DFT results

When orthorhombic Fe2Ni2PdPt3 (space group Pmm2) is calculated with r2SCAN (remark: doubtful: it includes the strain energy of another functional's geometry), the formation energy is -0.23 eV/atom. When NbMoN2Br2 (space group P-6m2) is calculated with PBE+D3(BJ), the formation energy is -0.06 eV/atom. When rhombohedral Li2NbO6Ta (space group R3) is calculated with PBEsol (remark: doubtful: it includes the strain energy of another functional's geometry), the formation energy is -2.67 eV/atom. We ran r2SCAN on In2Ga2P3F3 (space group R3) (remark: doubtful: it includes the strain energy of another functional's geometry) and found that its formation energy is -0.99 eV/atom. We ran r2SCAN on monoclinic Al5CoCu (space group Cm) (remark: doubtful: it includes the strain energy of another functional's geometry) and found that its formation energy is -0.11 eV/atom. We ran SevenNet-l3i5 (machine-learned potential) on ZrTaTi6Si8 (space group Pmm2) and found that its formation energy is -0.51 eV/atom. We ran PET-MAD-S 1.6 (machine-learned potential) on orthorhombic Ru3Ti (space group Immm) and found that its formation energy is -0.19 eV/atom. When cubic PbZrO3 (space group Pm-3m) (started as Pm-3m) is calculated with PBEsol, the formation energy is -2.49 eV/atom. When orthorhombic Ge2O8SiSn (space group Cmmm) is calculated with PBEsol, the formation energy is -1.99 eV/atom. When tetragonal BaHfNiO4 (space group I4mm) is calculated with PBEsol, the formation energy is -2.42 eV/atom. We ran WC on trigonal Cd3HgS3Se (space group P3m1) and found that its formation energy is -0.54 eV/atom. When trigonal Se3TeWZr (space group P3m1) is calculated with vdW-DF, the formation energy is -0.64 eV/atom. We ran PET-MAD-S 1.6 (machine-learned potential) on rhombohedral GeSe2Sn (space group R-3m) and found that its formation energy is -0.27 eV/atom. We ran PW91 on cubic O4SiSn (space group F-43m) (remark: doubtful: it includes the strain energy of another functional's geometry) and found that its formation energy is -1.97 eV/atom. We ran LDA on monoclinic AlInN8Y6 (space group C2/m) and found that its formation energy is -1.70 eV/atom. When rhombohedral Ag4GaLa2Pb (space group R-3m) is calculated with r2SCAN+rVV10 (remark: doubtful: it includes the strain energy of another functional's geometry), the formation energy is -0.32 eV/atom.